DFT results

1. reduced-density amorphous InGaZnO$_4$ (ρ = 4.75 g cm⁻³), Ga atom (bonded to 4 O; 3.03 Å from the defect) at an O vacancy holding one H (charge -1; as H on metal; the missing O was bonded to 2 In and 1 Ga; nearest metals Ga at 1.8 Å, In at 2.2 Å, Zn at 2.7 Å, Ga at 3.0 Å and In at 3.2 Å): r2SCAN (remark: not checked against measurements; a learned potential made the glass; it may ionize in a larger cell; metals trap two of the electrons, and in HSE06 such forms are almost never as stable as charge +1; without the cell's charged background, about 0.2 eV higher per unit of positive charge; with the core hole its sign may differ) initial-state Ga 1s binding energy relative to the average for gallium in the defect-free film 0.03 eV, defect-induced initial-state shift in the Ga 1s binding energy of the same atom -0.36 eV